Computed values

Formula; Symmetry; Case; Functional; Remark; Result
2H-MoS2; P63/mmc; Nb on Mo's site next to interstitial H, 2H polytype, at the measured lattice, charge 0, Cs symmetry; HSE; the structure may be metastable in r2SCAN; H–S bond length at the defect 1.355 Å
pristine Cu(111); -; "reaction Hf(MeCp)2Me(OMe) → Hf(MeCp)2(OMe)* + Me* (Hf(MeCp)2Me(OMe) = methoxo(methyl)bis(methylcyclopentadienyl)hafnium) at a full inhibitor layer of butanethiol (bound by BuSH → C4H9S* + ½ H2; 6.1 per nm²), in-plane cell area 1.48 nm², pressure of the gas 10 Pa"; transition-state theory on r²SCAN+rVV10; "not checked against measurements; a product has no bond to the surface, and might desorb; a surface atom is drawn up, over an unknown barrier; from a constrained structure, not a true saddle; the product can fall back, so it assumes a further step that takes 1 s; with estimated vibrations"; "log10 of the site-normalized net reaction rate in s⁻¹ at 150 °C, with competing channels neglected -44.2; log10 of the site-normalized net reaction rate in s⁻¹ at 250 °C, with competing channels neglected -38.7; log10 of the site-normalized net reaction rate in s⁻¹ at 350 °C, with competing channels neglected -34.9"
Zr-substituted R3m InGaZnO4 (Zn-site fraction 6.25%, dopant density 7.7×10²⁰ cm⁻³); -; gallium and zinc occupying different crystal layers, neutral dopant superlattice, r2SCAN cell parameters of the undoped host, SOC excluded; TASK on r²SCAN geometries; the same calculation in HSE06 missed its lab check; calculated doping-induced band gap change between the host-like band edges 0.004 eV
gaseous Hf(OEt); -; name: ethoxohafnium; ωB97M-V//ωB97X-D3(BJ); spin-contaminated; ΔE for cation relaxation from the neutral equilibrium structure -0.19 eV